crystal; symmetry; system; theory; remark; result
TiV3SSe7; Pm; in the unit cell of TiMo3SSe7; r2SCAN+D3(BJ); -; "average DOS within approximately ±0.4 eV of the Fermi level 0.278 states/eV per atom; spin polarization around the Fermi energy 61.98 %; largest local spin magnetic moment μ_spin 1.120 Bohr magnetons"
IrMn intermetallic; P4/mmm; shear strain of +2.4% between the [110] and [001] directions; r2SCAN; -; "average DOS within approximately ±0.4 eV of the Fermi level 1.107 states/eV per atom; elastic strain energy 3.798 meV per atom; τ 3.689 GPa"
barium copper manganese telluride (BaCuMnTe3); P21/m; in the unit cell of BaCuMnSe3; PBEsol; -; "average DOS within approximately ±0.4 eV of the Fermi level 0.613 states/eV per atom; spin polarization around the Fermi energy -52.77 %; largest local spin magnetic moment μ_spin 1.945 Bohr magnetons"
Y4SnPTe2; Imma; -; r2SCAN+rVV10; -; average DOS within approximately ±0.4 eV of the Fermi level 0.259 states/eV per atom
VAu2 intermetallic; Cmcm; +3.6% (010) biaxial strain; vdW-DF2; -; "average DOS within approximately ±0.4 eV of the Fermi level 0.882 states/eV per atom; largest local spin magnetic moment μ_spin 2.314 Bohr magnetons"
zirconium vanadium chromium nitride (Zr4VCrN6); C2/m; -; r2SCAN; -; "average DOS within approximately ±0.4 eV of the Fermi level 0.314 states/eV per atom; spin polarization around the Fermi energy -9.77 %; largest local spin magnetic moment μ_spin 1.816 Bohr magnetons"
Co6Zn2CdSi3; Cmmm; -; r2SCAN; doubtful: a missing or small moment may come from starting with too little spin, or none; average DOS within approximately ±0.4 eV of the Fermi level 0.510 states/eV per atom
ScB12 (scandium dodecaboride); Fm-3m; -; LDA; -; average DOS within approximately ±0.4 eV of the Fermi level 0.079 states/eV per atom
InSbSe4; P2/m; -; rVV10; -; average DOS within approximately ±0.4 eV of the Fermi level 0.564 states/eV per atom
TiNb3Pd12 intermetallic; P-3m1; in the unit cell of Zr3TiPd12; HSE03; -; average DOS within approximately ±0.4 eV of the Fermi level 0.741 states/eV per atom
zirconium titanium tungsten sulfide (Zr2TiWS8); P-3m1; -; HSE06+D3(BJ); -; average DOS within approximately ±0.4 eV of the Fermi level 0.178 states/eV per atom
AgAu7CuSn2 intermetallic; Cm; -2.25% strain along the [100] axis, no transverse cell relaxation; r2SCAN; -; "average DOS within approximately ±0.4 eV of the Fermi level 0.297 states/eV per atom; elastic strain energy 4.330 meV per atom; uniaxial normal stress (compression negative) -3.458 GPa"
NbW3Se7Te; P3m1; +3% strain along the [1-100] axis, no transverse cell relaxation; r2SCAN; -; average DOS within approximately ±0.4 eV of the Fermi level 0.234 states/eV per atom
LuPd3Au intermetallic; P1; -; PBEsol; -; average DOS within approximately ±0.4 eV of the Fermi level 0.534 states/eV per atom
calcium copper chloride (CaCuCl4); I4/mcm; -; PBEsol; doubtful: two programs disagree under PBEsol; average DOS within approximately ±0.4 eV of the Fermi level 0.257 states/eV per atom
Sc9In2GaN3; P-3m1; on the lattice of Ti9In2GaN3; r2SCAN-L; -; average DOS within approximately ±0.4 eV of the Fermi level 0.380 states/eV per atom
B5Al3PSb7; Pmm2; -0.8% strain applied along the [100] axis; vdW-DF2; -; average DOS within approximately ±0.4 eV of the Fermi level 0.075 states/eV per atom
scandium cobalt carbide (ScCoC); P42/mmc; ↑↓↑↓ spin stacking of (110) planes; WC; -; average DOS within approximately ±0.4 eV of the Fermi level 0.647 states/eV per atom
ytterbium ruthenium oxide (YbRuO3); Pnma; -; r2SCAN+rVV10; -; "average DOS within approximately ±0.4 eV of the Fermi level 0.593 states/eV per atom; spin polarization around the Fermi energy -93.12 %; largest local spin magnetic moment μ_spin 0.783 Bohr magnetons"
Y3Al; Pm-3m; -; PBEsol; -; average DOS within approximately ±0.4 eV of the Fermi level 1.084 states/eV per atom
VMoS3Se; P3m1; -; HSE06+D3(BJ); -; "average DOS within approximately ±0.4 eV of the Fermi level 0.088 states/eV per atom; spin polarization around the Fermi energy -32.62 %; largest local spin magnetic moment μ_spin 1.035 Bohr magnetons"
WOs3P6Sb2; Cm; -; HSE06; -; average DOS within approximately ±0.4 eV of the Fermi level 0.210 states/eV per atom
MnFe4Co2Pd intermetallic; P42/mmc; -; PBEsol; -; "average DOS within approximately ±0.4 eV of the Fermi level 1.078 states/eV per atom; spin polarization around the Fermi energy -26.91 %; frequency of the highest optical mode at Γ in the computed cell 326.2 cm⁻¹; largest local spin magnetic moment μ_spin 2.741 Bohr magnetons; energy relative to the ordered I4/mmm structure 4.347 meV per atom"
CoPt4Cu3; I4/mmm; -; PBEsol+SOC; -; "average DOS within approximately ±0.4 eV of the Fermi level 1.025 states/eV per atom; largest local spin magnetic moment μ_spin 1.921 Bohr magnetons; largest single-atom μ_orb (magnitude) 0.073 Bohr magnetons"